ordered Mg0.25Cd0.75Se (space group No. 215); WC (remark: doubtful: it includes the strain energy of another functional's geometry); mixing enthalpy with respect to F-43m CdSe and F-43m MgSe 2.105 meV/atom